Calculated properties

r²SCAN run on amorphous oxide with a metal composition of In:Ga:Zn = 5:1:3, O atom (bonded to 2 In and 2 Zn; 2.83 Å from the defect) at an O vacancy holding two H (charge +2; as one H on metal and a hydroxyl; the missing O was bonded to 3 In and 1 Zn; nearest metals In at 2.1 Å, In at 2.1 Å, In at 2.6 Å, Zn at 2.7 Å and In at 3.6 Å) (remark: not checked against measurements; a learned potential made the glass; includes a lasting rearrangement of the glass; without the cell's charged background, about 0.2 eV higher per unit of positive charge; with the core hole its sign may differ) finished: O 1s binding energy shift in the initial-state approximation, relative to the O mean in the pristine film = 0.37 eV, initial-state oxygen 1s core-electron binding energy minus that of the same atom without the defect = 0.15 eV
ωB97M-V//ωB97X-D3(BJ) run on gaseous YClBr, name: bromochloroyttrium (remark: not checked against measurements) finished: adiabatic ionisation potential (AIP) = 6.55 eV
r2SCAN+rVV10 run on Ca and Ge co-doped wurtzite GaN (25% and 25% of cation sites, respectively), stress-free, one quasi-random Ga24Ca12Ge12N48 cell (remark: not checked against measurements) finished: thickness-extensional coupling factor squared, k_t² = 4.6 %
RPBE on rescaled rev-vdW-DF2 geometries run on As in place of one Si atom 1.4 Å below the Si-terminated NiSi2(111) surface (remark: the same calculation in rev-vdW-DF2 missed its lab check on pure metals) finished: energy change on replacing one silicon atom with arsenic drawn from gaseous AsH3 less 3/2 H2, the removed atom going to solid silicon = 0.66 eV, solute segregation energy (zero at the corresponding site 4.6 Å deep, negative where this site is more stable) = 0.20 eV
RPBE//rev-vdW-DF2 run on the reaction Al(CH3)* → Al* + CH3* on Al-terminated θ-CuAl2(001) finished: barrier height from the adsorbed reactant to the transition state = 0.45 eV
rev-vdW-DF2 run on CH4 adsorbed on bare Rh(111), coverage 1.01 per nm², intact (remark: the same calculation in r2SCAN+rVV10 missed its lab check) finished: electronic adsorption energy ΔE_ads, exothermic negative = -0.14 eV
r2SCAN+rVV10 on rev-vdW-DF2 geometries run on bare Cu(111) surface, ordered monolayer of the alcohol C4H10O (R-OH → RO* + ½ H2, R = butyl), 4.55 molecules per nm², 1 per cell (remark: this kind of calculation missed its lab check; such changes were mostly too negative) finished: work function change upon coating = -1.69 eV
rev-vdW-DF2//r2SCAN+rVV10 run on hydroxylated α-Al2O3(0001) (15.3 bridging OH per nm²) with adsorbed GeCl4, coverage 0.73 per nm², intact (remark: not checked against measurements) finished: electronic adsorption energy ΔE_ads, exothermic negative = -0.43 eV
r2SCAN with semicore states run on amorphous oxide with a metal composition of In:Ga:Zn = 1:3:2, O atom (bonded to 2 Ga and 1 Zn at 1.84 to 1.97 Å) (the higher in coupling of 2 such), defect-free, quenched sample 3 (remark: such values missed their lab check; a learned potential made the glass) finished: NQCC C_Q for ¹⁷O = 4.43 MHz
optB88-vdW//rev-vdW-DF2 run on surface reaction MoBr4_ads → MoBr3_ads + Br_ads on Mo(110) with 5.3 × 10¹⁴ cm⁻² of preadsorbed I, 1.12 nm² cell (remark: this method puts whole depositions too far uphill; the layer rearranges into a higher form than its reference, and a lower one may exist) finished: reaction energy with each species adsorbed separately = -0.74 eV
r²SCAN run on amorphous oxide with a metal composition of In:Ga:Zn = 2:2:1, O atom (bonded to 1 In, 1 Ga and 1 Zn; 3.90 Å from the defect) at interstitial H (charge +1; as a hydroxyl; nearest metals In at 2.3 Å, In at 2.6 Å, In at 2.7 Å, In at 2.7 Å and Ga at 3.0 Å) (remark: such values missed their lab check; a learned potential made the glass; includes a lasting rearrangement of the glass) finished: NQCC C_Q for ¹⁷O = 4.10 MHz, electric-field-gradient (EFG) asymmetry η = 0.23
ωB97X-D3(BJ) run on gaseous CuCp(SMe2)⁻, doublet, in loosely held pieces, anion of: (cyclopentadienyl)(dimethyl sulfide)copper finished: E_ZPE = 4.136 eV
HSE06 (partly with r2SCAN force constants) + T-matrix and Boltzmann transport run on In1 P1, W replacing In (W_{In}), charge +1, 2 unpaired electrons, no free-carrier scattering, 1e20 defects/cm³ (remark: the same calculation in r2SCAN missed its lab check on dopants that give free carriers; the defect's scattering is probably a little low; leaves out scattering by the defect's spin or reorientation) finished: average phonon-defect scattering rate at 0.5 THz = 0.022 ns⁻¹, average phonon-defect scattering rate at 1 THz = 0.49 ns⁻¹, average phonon-defect scattering rate at 1.5 THz = 4.8 ns⁻¹, average phonon-defect scattering rate at 2 THz = 19 ns⁻¹, average phonon-defect scattering rate at 3 THz = 20 ns⁻¹
LAK on r2SCAN geometries run on amorphous In2O3, O atom (bonded to 4 In; 3.79 Å from the defect) at an O vacancy (charge +2; the missing O was bonded to 3 In; nearest metals In at 2.5 Å, In at 2.7 Å, In at 2.8 Å, In at 2.9 Å and In at 3.6 Å) (remark: such values missed their lab check; a learned potential made the glass) finished: NQCC C_Q for ¹⁷O = -2.31 MHz
ωB97M(2)//PBE0-D3(BJ) run on gas-phase reaction Hf(iPr)Cl3 → HfCl3 + iPr (remark: not checked against measurements) finished: BDE_298 = 293.6 kJ/mol
CCSD(T)//ωB97X-D3(BJ) run on the gas-phase dissociative electron attachment e⁻ + BMe2(OMe) → BMe2⁻ + OCH3 (remark: not checked against measurements) finished: thermodynamic threshold energy at 0 K = 5.74 eV
transition-state theory on rev-vdW-DF2//r2SCAN+rVV10 run on Si(111) with every top Si atom bearing a single H, etch step (*Si)SiHF2 + HF(g) → *SiH + SiHF3(g) (HF breaking the last Si-Si back bond), 1.15 nm² cell (remark: r2SCAN+rVV10 missed its lab check on barriers) finished: log10 of the reaction rate per free site (s⁻¹) from the gas at 1 Torr and 25 °C = -15.0, log10 of the reaction rate per free site (s⁻¹) from the gas at 1 Torr and 250 °C = -7.5, log10 of the reaction rate per free site (s⁻¹) from the gas at 1 Torr and 600 °C = -3.4, log10 of the first-order rate constant in s⁻¹ for reaction of the adsorbed reactant at 25 °C = -9.2, log10 of the first-order rate constant in s⁻¹ for reaction of the adsorbed reactant at 250 °C = -0.4
LC-ωPBE-D3(BJ)/SMD//B3LYP-D4 with no outer waters run on reaction of [Pt(H2O)4]²⁺ with NH2OH in water to give [Pt(NH2OH)(H2O)3]²⁺ and H2O, ligand, in any protonation state: hydroxylamine (remark: the same calculation in ωB97M-V/SMD missed its lab check; the method's mean absolute error on like measurements is 8.8 log units) finished: log K for binding at 25 °C = 14.0
HSE06 ΔSCF on r2SCAN geometries run on InGaZnO4 in the amorphous state, O atom (neighbours Ga at 1.83 Å (which has 4 O), In at 2.11 Å (6 O), In at 2.18 Å (6 O), In at 2.27 Å (6 O)), defect-free, quenched sample 5 (remark: not checked against measurements; a learned potential made the glass) finished: O 1s chemical shift in binding energy, referenced to the average of all O sites in the defect-free film = 0.28 eV
transition-state theory on HSE06-D3(BJ) on r2SCAN+rVV10 geometries run on unsupported defect-free monolayer hexagonal BN carrying a single sulfur atom (remark: not checked against measurements; bonds of the sheet break open; the atom probably desorbs more easily than it passes; rough, by a factor of ten or more; no tunnelling) finished: log10 of the hopping rate in 1/s over the barrier through the sheet, from the landing position at 25 °C = -104.6, log10 of the hopping rate in 1/s over the barrier through the sheet, from the landing position at 400 °C = -39.7
r2SCAN+rVV10 run on WCl5 on substrate-free graphene, coverage 0.77 per nm², intact finished: surface preparation energy (distortion to the adsorption geometry) = 0.00 eV, deformation energy of the adsorbate = 0.10 eV, ΔE_int of the deformed adsorbate and slab = -0.62 eV, E_ads,nl (nonlocal dispersion part of the adsorption energy) = -0.37 eV, change in zero-point vibrational energy on adsorption = 0.01 eV, top harmonic vibrational wavenumber of the adsorbate = 437 cm⁻¹
transition-state theory on PBE0-D3(BJ) run on gas-phase reaction Ta(OMe)5 + SiH4 → TaH(OMe)4 + SiH3(OMe) (remark: not checked against measurements; the saddle lies below the separated products) finished: common logarithm of the pseudo-unimolecular rate constant in s⁻¹ at 200 °C with the co-reactant at 100 Pa = -1.3, common logarithm of the pseudo-unimolecular rate constant in s⁻¹ at 300 °C with the co-reactant at 100 Pa = -0.8, common logarithm of the pseudo-unimolecular rate constant in s⁻¹ at 400 °C with the co-reactant at 100 Pa = -0.4
transition-state theory on PBE0-D3(BJ) run on gas-phase reaction Se(OiPr)2 → SeH(OiPr) + Me2CO (remark: not checked against measurements) finished: log10 k∞ (s⁻¹) at 200 °C = -10.1, log10 k∞ (s⁻¹) at 300 °C = -6.0, log10 k∞ (s⁻¹) at 400 °C = -3.1
HSE06 run on interstitial H near the interface of amorphous HfO2 on amorphous InGaZnO4, 1.9 Å into the amorphous InGaZnO4 from interface 1, bonded to 1 O at charge +1, bonded to 1 O at charge -1 (remark: one site in one model; the H stays a proton, with its electrons on the stack's own atoms; a charge may be bound only by the small cell; this method missed its lab check) finished: isotropic In-115 hyperfine coupling constant of the atom with the largest spin density, charge state 0 = 3866.8 MHz